When Al(EtCp)(CH3)2 adsorbed on Al/Co-terminated CoAl(110) is calculated with rev-vdW-DF2 (remark: some starts fell apart, so it may be short-lived), the adsorption-induced change in zero-point energy is -0.02 eV, the adsorbate net charge from Bader charge analysis is -0.68 e, the adsorbate-induced work function change, one adsorbate per 1.6 nm² is -0.66 eV and the largest harmonic frequency of the adsorbed species is 3032 cm^-1.

We ran ωB97X-D3(BJ) on the reactant complex of the gas-phase ligand exchange MoO2Cl2 + SiH3N(CH3)2 → MoO2(N(CH3)2)Cl + SiH3Cl (singlet) and found that its r(Mo–Cl) of the scissile bond is 2.34 Å, its MBO of the Mo–Cl bond that breaks in the reaction is 0.87, its r(Si–N) of the scissile bond is 1.81 Å, its MBO of the Si–N bond that breaks in the reaction is 0.81, its Mo-N bond distance (bond that forms during the reaction) is 2.31 Å and its Mo-N Mayer bond order (bond formed by the reaction) is 0.42.

We ran rev-vdW-DF2 on the splitting of adsorbed CH$_{2}$C into adsorbed CHC and one hydrogen adatom on the silicon-terminated (10-11) plane of hexagonal MoSi$_{2}$ (remark: not checked against measurements) and found that its ΔE$_{rxn}$ (species adsorbed separately) is -0.06 eV.

When a Zn atom (bonded to 4 O at 1.95 to 1.98 Å) in a-InGaZnO (In:Ga:Zn = 2:2:1) (defect-free, quenched sample 5) is calculated with LAK on r²SCAN geometries (remark: such values missed their lab check; a learned potential made the glass), the C_Q(⁶⁷Zn) is 11.6 MHz.

We ran PBE0-D3(BJ)//ωB97X-D3(BJ) on the gas-phase ion-pair formation e⁻ + MnH(CO)4 → MnH(CO)3⁻ + CO⁺ + e⁻ (remark: not checked against measurements; the double hybrid and the other functionals disagree) and found that its thermochemical threshold E$_{th}$(0 K) is 13.75 eV.

We ran r2SCAN meta-GGA on an O atom (bonded to 3 In; 3.43 Å from the defect) at an O vacancy (charge +2; the missing O was bonded to 3 In and 1 Zn; nearest metals In at 2.4 Å, In at 2.5 Å, In at 2.6 Å, Zn at 2.8 Å and In at 3.5 Å) in a-InGaZnO (In:Ga:Zn = 3:1:2) (remark: not checked against measurements; a learned potential made the glass; without the cell's charged background, about 0.2 eV higher per unit of positive charge; with the core hole its sign may differ) and found that its initial-state O 1s core-level shift (CLS) from the mean O binding energy in the defect-free film is -0.53 eV and its initial-state ΔBE(O 1s) vs. the same atom without the defect is 0.13 eV.

When the gas-phase reaction NbF4(NHtBu) → NbF4 + NHtBu is calculated with ωB97M(2)//PBE0-D3(BJ) (remark: not checked against measurements), the bond dissociation enthalpy (BDE) at 298 K is 333.1 kJ mol⁻¹.

When the etch step (*O)3SiF + HF(g) + H2O(g) → (*O)2SiF2 + *OH + H2O(g) (HF breaking the Si-O back bond, with H2O as the proton's relay) on amorphous SiO$_{2}$ with a surface concentration of 1.4 free –OH sites/nm² (at the Si that starts bonded to F at 1.58, O at 1.62, O at 1.64 and O at 1.66 Å, whose 1.66 Å bond breaks, 1.45 nm² cell) is calculated with transition-state theory on rev-vdW-DF2//r²SCAN+rVV10 (remark: r2SCAN+rVV10 missed its lab check on barriers; a lower adsorbed state, with the proton already passed, may exist; one patch of a glass that a learned potential made; one site of one small amorphous model; the surface is metastable, as it has a lower form), the log10(k/s⁻¹) for barrier crossing from the adsorbed state at 25 °C is 6.0, the log10(k/s⁻¹) for barrier crossing from the adsorbed state at 250 °C is 8.6 and the log10(k/s⁻¹) for barrier crossing from the adsorbed state at 600 °C is 9.9.

When the reaction Si-O + HCl → Si-Cl + H-O of one molecule with one Si-O bond in fluorosilicate glass (SiOF) with 7 atomic percent fluorine (model composition Si$_{36}$F$_{8}$O$_{68}$) (at one 1.62 Å bond picked for a low product, with the attacked Si bonded to 1 F and 3 O, and the leaving O to 2 Si at an angle of 135° to the bond, in the product) is calculated with r²SCAN+rVV10 (remark: the glass is a bond-switching model), the Bader atomic charge Q of the attacked silicon centre is 3.20 e, the Bader charge on the leaving O atom is -1.47 e, the Bader charge of the molecule-derived Cl is -0.75 e and the Bader charge on the transferred H atom is 0.68 e.

When CsCl-type CdY is calculated with DFT (PBEsol), the lattice parameter a is 3.690 Å. In experiments on it, a = 3.719 Å (CsCl type, 298 K).

We ran B2GP-PLYP-D3(BJ)//ωB97X-D3(BJ) on the gas-phase ion-pair formation e⁻ + CoMe(CO) → Co(CO)⁺ + CH3⁻ + e⁻ (remark: not checked against measurements) and found that its thermochemical threshold E$_{th}$(0 K) is 9.71 eV.

When the initial uptake of tetrakis(dimethylamido)hafnium after the inhibitor butanethiol (100 Pa; a layer with a one-molecule gap in each cell wherever it stays) on native tungsten oxide, modeled as amorphous WO$_{3}$ with 4.1 OH groups per nm², relative to amorphous HfO$_{2}$ with 6.7 OH groups per nm² (precursor at 10 Pa) is calculated with transition-state theory on optB88-vdW//r²SCAN+rVV10 (no better than guessing on published processes) (remark: r2SCAN+rVV10 missed its lab check on sticking probabilities; first steps on ideal surfaces, not a film's selectivity; one patch of a glass that a learned potential made; this approach missed its lab check on selectivity; uptake on HfO2 is rough; uptake on oxidised W is rough), the lg of the uptake rate on surface-oxidised W relative to that on HfO$_{2}$, at 150 °C is 0.0, the lg of the uptake rate on surface-oxidised W relative to that on HfO$_{2}$, at 250 °C is 0.0 and the lg of the uptake rate on surface-oxidised W relative to that on HfO$_{2}$, at 350 °C is 0.4.

When an O atom (bonded to 2 Ga and 1 Zn; 3.29 Å from the defect) at an O vacancy (charge 0; the missing O was bonded to 1 In and 3 Zn; nearest metals In at 1.4 Å, Zn at 1.7 Å, Zn at 2.1 Å, Zn at 2.4 Å and Ga at 3.7 Å) in a-InGaZnO$_{4}$ obtained at a quenching rate of 270 K ps⁻¹ is calculated with r2SCAN meta-GGA (remark: such values missed their lab check; a learned potential made the glass), the nuclear quadrupole coupling constant C_Q of ¹⁷O is 5.13 MHz and the asymmetry parameter of the nuclear quadrupole interaction is 0.03.

We ran PBE0-D3(BJ)/SMD//B3LYP-D4 with 12 explicit outer waters on the reaction [Bi(H$_{2}$O)$_{8}$]³⁺ + C$_{2}$H$_{6}$O$_{7}$P$_{2}$²⁻ ⇌ [Bi(C$_{2}$H$_{6}$O$_{7}$P$_{2}$)(H$_{2}$O)$_{6}$]⁺ + 2 H$_{2}$O in aqueous solution (ligand, in any protonation state: 1-hydroxyethane-1,1-diphosphonate) (remark: the same calculation in ωB97M-V/SMD missed its lab check; the method's mean absolute error on like measurements is 2.2 log units) and found that its log K for binding at 25 °C is 10.4.

We ran DFT (PBEsol) on Mo on Ni's site in MnP-type NiSi [Pnma] (remark: not checked against measurements) and found that its change in defect formation energy at -1.5% volumetric strain under hydrostatic deformation is 151 meV, its change in defect formation energy at +1.5% volumetric strain under hydrostatic deformation is -145 meV, its formation energy relative to the unstrained crystal at -2% biaxial strain in the (001) plane is 66 meV, its formation energy relative to the unstrained crystal at +2% biaxial strain in the (001) plane is -135 meV, its change in defect formation energy at -1% strain under uniaxial stress along [100] is 71 meV and its change in defect formation energy at +1% strain under uniaxial stress along [100] is -73 meV.

When the point defect C$_{F}$ in α-AlF$_{3}$ [R-3c] is calculated with DD-RSH-CAM, the luminescence band width at 300 K for capture of a hole by the defect with charge 0 is 1.06 eV.